DFT results

LiRaAgAs2 (100) surface (space group I-4m2), 9.2 Å thick film
functional: HSE06
remark: doubtful: it includes the strain energy of another functional's geometry
specific surface energy: 0.72 J m-2

hexagonal K3Bi (0001) surface (space group P63/mmc), 21.7 Å thick film
functional: PBEsol
specific surface energy: 0.19 J m-2

Co4Pt3Pd2Ni (110) surface (space group P4/mmm), 5.6 Å thick film
functional: PBEsol
specific surface energy: 2.45 J m-2

Ba2SrAu6 (space group P6/mmm), (10-10) surface, 21.4 Å film
functional: PBEsol
specific surface energy: 0.76 J m-2

Pt3Pd2Zn4 (space group P-3m1), (11-20) surface, 6.4 Å film
functional: OFR2
remark: doubtful: it includes the strain energy of another functional's geometry
specific surface energy: 1.49 J m-2

Sr2Ag2In (100) surface (space group C2/c), 20.5 Å thick film
functional: PBEsol
specific surface energy: 0.62 J m-2

LaBi3 (100) surface (space group I4/mmm), 7.1 Å thick film
functional: PBEsol
specific surface energy: 0.65 J m-2

Li2TlAsI6 (10-10) surface (space group R-3), 8.3 Å thick film
functional: MS0
remark: doubtful: it includes the strain energy of another functional's geometry
specific surface energy: 0.09 J m-2

YSc2Cu (space group Cmcm), (110) surface, 8.5 Å film
functional: PBEsol
specific surface energy: 1.44 J m-2

ordered In0.25Al0.75As0.5Sb0.5 (11-20) surface (space group R3m), 10.6 Å thick film
functional: r2SCAN+D3(BJ)-ATM
specific surface energy: 0.73 J m-2

Tl2Cu2HfS4 (010) surface (space group C2/m), 3.7 Å thick film
functional: r2SCAN
specific surface energy: 0.36 J m-2

Na4GaI5 (100) surface (space group C2/m), 19.7 Å thick film
functional: MS1
remark: doubtful: it includes the strain energy of another functional's geometry
specific surface energy: 0.26 J m-2

ZrTaSi (100) surface (space group P4/nmm), 9.5 Å thick film
functional: vdW-DF3-opt2
remark: doubtful: it includes the strain energy of another functional's geometry
specific surface energy: 2.66 J m-2

TiGa2F8 (010) surface (space group C2/m), 6.9 Å thick film
functional: HSE06
specific surface energy: 0.18 J m-2

Y3ZnGa3Ge2 (10-10) surface (space group P-62m), 6.1 Å thick film
functional: r2SCAN
specific surface energy: 1.02 J m-2

TiPdSi (10-10) surface (space group P-62m), 14.7 Å thick film
functional: MS-B86bl
remark: doubtful: it includes the strain energy of another functional's geometry
specific surface energy: 2.12 J m-2

NbMoCo4 (10-10) surface (space group P-3m1), 8.1 Å thick film
functional: r2SCAN
remark: doubtful: it includes the strain energy of another functional's geometry
specific surface energy: 2.79 J m-2

SrIn2I4 (100) surface (space group C2/m), 18.2 Å thick film
functional: mBEEF
remark: doubtful: it includes the strain energy of another functional's geometry
specific surface energy: 0.04 J m-2

BaPtZnIn (11-20) surface (space group R3m), 4.5 Å thick film
functional: r2SCAN+SOC
specific surface energy: 0.73 J m-2

GaMoO4F (001) surface (space group P4/nmm), 8.0 Å thick film
functional: LDA
remark: doubtful: it includes the strain energy of another functional's geometry
specific surface energy: 0.42 J m-2

Y4InSe3 (100) surface (space group I4/mmm), 8.7 Å thick film
functional: r2SCAN+rVV10
specific surface energy: 0.81 J m-2

YAsO (100) surface (space group Imm2), 7.8 Å thick film
functional: SG4
remark: doubtful: it includes the strain energy of another functional's geometry
specific surface energy: 0.86 J m-2

HfZrAuAg (110) surface (space group P4mm), 7.3 Å thick film
functional: r2SCAN
specific surface energy: 1.66 J m-2

Hf3Ru2Ni (110) surface (space group P4/mmm), 6.8 Å thick film
functional: optPBE-vdW
remark: doubtful: it includes the strain energy of another functional's geometry
specific surface energy: 2.06 J m-2